DFT results

Calculations on Sb migration by the interstitial mechanism in Ti2CN (space group I41/amd) (an ordered alloy) with r2SCAN meta-GGA (remark: not checked against measurements) yield an activation energy for migration within the (001) plane of 3.92 eV, an upper bound on the barrier to 3D long-range migration, Em of 3.97 eV, a transition-state solution energy of Sb, highest saddle, vs. elemental bulk Sb of 16.33 eV, an energy of the true interstitial relative to the lowest-energy configuration, in which it occupies a host site of 2.79 eV and a migration barrier for purely interstitial diffusion, without occupying a host lattice site of 1.14 eV.
With optB86b-vdW on r2SCAN geometries, we obtain for vacancy-mediated W diffusion in zirconium disilicide (ZrSi2) (space group No. 63) (on Zr's site, paired with a Zr vacancy, axes c < a < b) (remark: not checked against measurements; an upper bound; activation energies built on it missed their lab check) a migration barrier Em (∥ [100]) of 4.74 eV, an in-plane (010) migration barrier, upper bound of 4.96 eV and an energy of the highest solute–vacancy exchange transition state above the lowest-energy solute–vacancy pair of 4.36 eV.